Calculated properties

| crystal | space group | theory | remark | energy of mixing ΔE_mix (reference states: CaNb₂Ir₂ and CaNb₂Pt₂, both in space group I4/mmm) [meV/atom] |
|---|---|---|---|---|
| Ca2Nb4Ir3Pt | Amm2 | DFT (PBEsol) | doubtful: the cell and its end members may not have kept one structure | -4.085 |